Calculated properties

Formula  Space group  Theory  Remark  Incompressibility [GPa]
Ag2AlBa4Zn  Cm, #8  MACE-MPA-0 (machine-learned potential)  doubtful: it relaxed to a cell whose proportions differ from the given one's by over 8%  19
La2LiO6Ru  C2/m, #12  SevenNet-l3i5 (machine-learned potential)  -  92